| crystal | system | method | remark | initial-state chemical shift of the Ga 1s binding energy from its mean in the defect-free film [eV] | initial-state gallium 1s core-electron binding energy minus that of the same atom without the defect [eV] |
|---|---|---|---|---|---|
| amorphous InGaZnO4 | Ga atom (with a share of the trapped electrons; neighbours O at 1.92, 1.97 and 1.98 Å; nearest metal Ga at 2.60 Å; 2.16 Å from the defect) at an O vacancy holding one H (charge -1; as H on metal; the missing O was bonded to 1 In, 1 Ga and 1 Zn; nearest metals Zn at 2.0 Å, In at 2.1 Å, Ga at 2.2 Å, Ga at 2.6 Å and Ga at 2.9 Å) | DFT-r2SCAN | not checked against measurements; a learned potential made the glass; it may ionize in a larger cell; metals trap two of the electrons, and in HSE06 such forms are almost never as stable as charge +1; without the cell's charged background, about 0.2 eV higher per unit of positive charge; with the core hole its sign may differ | -0.16 | -0.16 |